RhPt3 (space group Pm-3m), (111) surface, 6.7 Å film by r²SCAN -> average nearest-neighbor distance ⟨d<sub>NN</sub>⟩ 2.730 Å, slab thickness d between the centres of the outermost atoms 4.531 Å, closest atom–atom distance 2.709 Å
SrMgAu2Ge2 (space group P-3m1), (11-20) surface, 6.6 Å film by r²SCAN -> average nearest-neighbor distance ⟨d<sub>NN</sub>⟩ 2.702 Å, slab thickness d between the centres of the outermost atoms 4.992 Å, closest atom–atom distance 2.572 Å
(101)-oriented tetragonal Li<sub>6</sub>S<sub>2</sub>Se surface (space group #139), film thickness 15.8 Å by GGA-PBEsol -> average nearest-neighbor distance ⟨d<sub>NN</sub>⟩ 2.458 Å, slab thickness d between the centres of the outermost atoms 15.20 Å, closest atom–atom distance 2.392 Å
tetragonal Cu<sub>2</sub>CrS<sub>4</sub> (space group #121), two-dimensional structure, 2-layer by r²SCAN+rVV10 -> average nearest-neighbor distance ⟨d<sub>NN</sub>⟩ 2.160 Å, distance between the outermost atomic planes 7.555 Å, average layer-to-layer distance 4.997 Å
(110)-oriented tetragonal La<sub>8</sub>Zn surface (space group #139), film thickness 7.5 Å by r²SCAN -> average nearest-neighbor distance ⟨d<sub>NN</sub>⟩ 3.301 Å, slab thickness d between the centres of the outermost atoms 4.495 Å, closest atom–atom distance 3.286 Å
(010)-oriented triclinic Cr<sub>5</sub>NiS<sub>8</sub> surface (space group #2), film thickness 10.3 Å by GGA-PBEsol (remark: not the ground state; doubtful) -> average nearest-neighbor distance ⟨d<sub>NN</sub>⟩ 2.170 Å, slab thickness d between the centres of the outermost atoms 9.699 Å, closest atom–atom distance 2.079 Å
(100)-oriented tetragonal SnHg<sub>3</sub>S<sub>4</sub> surface (space group #121), film thickness 12.0 Å by r²SCAN -> average nearest-neighbor distance ⟨d<sub>NN</sub>⟩ 2.446 Å, slab thickness d between the centres of the outermost atoms 11.45 Å, closest atom–atom distance 2.340 Å
(010)-oriented orthorhombic Al<sub>2</sub>B<sub>3</sub>As<sub>3</sub>Sb<sub>2</sub> surface (space group #44), film thickness 7.5 Å by r²SCAN -> average nearest-neighbor distance ⟨d<sub>NN</sub>⟩ 2.221 Å, slab thickness d between the centres of the outermost atoms 6.857 Å, closest atom–atom distance 2.043 Å
(11-20)-oriented rhombohedral AcTlSe<sub>2</sub> surface (space group #166), film thickness 6.8 Å by HSE -> average nearest-neighbor distance ⟨d<sub>NN</sub>⟩ 3.066 Å, slab thickness d between the centres of the outermost atoms 4.413 Å, closest atom–atom distance 2.954 Å
Ti3FeRh2 (space group P4/mmm), (110) surface, 4.1 Å film by r²SCAN -> average nearest-neighbor distance ⟨d<sub>NN</sub>⟩ 2.462 Å, slab thickness d between the centres of the outermost atoms 2.206 Å, closest atom–atom distance 2.363 Å
(11-20)-oriented trigonal InGaPSb surface (space group #156), film thickness 4.2 Å by GGA-PBEsol -> average nearest-neighbor distance ⟨d<sub>NN</sub>⟩ 2.431 Å, slab thickness d between the centres of the outermost atoms 3.216 Å, closest atom–atom distance 2.296 Å
(100)-oriented tetragonal PtAuCuIn surface (space group #119), film thickness 9.9 Å by r²SCAN -> average nearest-neighbor distance ⟨d<sub>NN</sub>⟩ 2.692 Å, slab thickness d between the centres of the outermost atoms 9.087 Å, closest atom–atom distance 2.631 Å